DFT results

Ir [Fm-3m, no. 225], stretched along [111], otherwise unconstrained
functional: r2SCAN
remark: past the first instability in r2SCAN
shortest Ir-Ir distance (among the unstrained crystal's neighbours, at the highest stress): 2.65 Å
longest Ir-Ir distance (among the unstrained crystal's neighbours, at the highest stress): 3.02 Å